Calculated properties

| Crystal | Space group | System | Method | Remark | Result |
|---|---|---|---|---|---|
| (100) NiCuSrP2 surface | I-4m2, #119 | slab thickness = 10.0 Å | r2SCAN | - | density of states within about 0.2 eV of the Fermi level 0.344 states/eV per atom |
| Mo3NbS4Se4 | P-6m2, #187 | neutral S on the Se site (S_Se) (next to 3 Mo), 36-atom simulation cell, with respect to the elemental phases | PET-MAD-S 1.6 (machine-learned potential) | doubtful: it includes the strain energy of another functional's geometry | defect formation energy -0.43 eV |
| (001) PtZrSi2 surface | Cmcm, #63 | slab thickness = 9.8 Å | HISS | doubtful: it includes the strain energy of another functional's geometry | surface energy 1.76 J/m2 |
| SnZn2Se4 | I-42m, #121 | Sb atom occupying a Sn lattice site (Sb_Sn), 1 of 5 replaced | r2SCAN | - | net spin moment of the cell 1 μB; largest spin moment on one atom 0.142 μB |
| triclinic IrTe2 | P-1, #2 | As atom occupying a Te lattice site (As_Te) (site 3 of 5), 1 of 30 replaced | r2SCAN | - | density of states within about 0.4 eV of the Fermi level 0.412 states/eV per atom |
| RhSbS3 | - | Ni substituting for Rh in a sheet, 1 in 8 | optPBE-vdW | doubtful: it includes the strain energy of another functional's geometry | substitution energy 0.62 eV |
| 9R-RuBaO3 | R-3m, #166 | As atom occupying a Ru lattice site (As_Ru) (site 2 of 2), 1 of 6 replaced | r2SCAN | - | substitution energy -0.13 eV |
| Ca3Pt2Au | Cmmm | - | MACE-MPA-0 (machine-learned potential) | - | volume 22.1 Å³/atom |
| SnPb3Se4 | - | (110) film, approx. thickness: 12 Å, orientation: {100} (parent cubic basis), substitution: Cd for outermost Sn | PBEsol | - | mean distance to the nearest neighbour 2.832 Å; height between the outermost atoms 9.158 Å; distance from a replaced site to the nearest atom of the rest of the film 2.679 Å |
| Mg2GeSi2O8 | C2/m, #12 | neutral Mg vacancy defect (Vac_Mg), calculated in a cell of 26 atoms | PBEsol | doubtful | calculated widest gap near the Fermi level 2.897 eV |
| BiCoAsO5 | P-1, #2 | neutral Li in an interstitial position (Li_i), calculated in a cell of 32 atoms | PBEsol | doubtful | calculated widest gap near the Fermi level 0.246 eV |
| Ga3In2PSb4 | Cm, #8 | neutral Sb vacancy defect (Vac_Sb) (next to 3 Ga and 1 In), calculated in a cell of 30 atoms | SCAN+rVV10 | doubtful: the moment doesn't fit the electron count, so bands are partly filled on this k-mesh | calculated gap between filled and empty levels 0.000 eV |